Calculated properties

formula  case  method  remark  result
aqueous half-reaction [Co(NO3)(H2O)5]²⁺ + e⁻ ⇌ [Co(NO3)(H2O)5]⁺  ligand, in any protonation state: nitrate  r2SCAN-D4/SMD//B3LYP-D4 with no outer waters and a literature proton hydration energy  the same calculation in ωB97M-V/SMD missed its lab check; the method's mean absolute error on like measurements is 0.26 V  standard reduction potential on the SHE scale 1.75 V
Ga–O bond scission in Ga(OH)2(H2O)–OZn(OH)(H2O)2 (cluster model of In-, Ga-, Zn- or Sn-based oxides like IGZO or ITO) by HCl in water  explicit solvation by 3 extra waters, 1 molar etchant in preassociated form, bond from metal to entering group formed first  LC-ωPBE-D3(BJ)/SMD//B3LYP-D4  this method missed its lab check; includes the metal's uptake of water; the metal may hold too few waters; forms with a further bridge, which can be much lower, were left out  G(reactant complex) − G(separated reactants) at 25 °C -55.1 kJ mol⁻¹; Gibbs free energy of the first transition state (Ga-Cl bond formation) relative to the separated reactants at 25 °C -27.8 kJ mol⁻¹; G(intermediate) − G(separated reactants) at 25 °C (bond intact, new non-aqua ligand on the metal) -50.5 kJ mol⁻¹; relative free energy of TS2 at 25 °C (Ga-O cleavage, separated reactants taken as zero) -15.4 kJ mol⁻¹; ΔG of the product complex vs. separated reactants (25 °C) -24.1 kJ mol⁻¹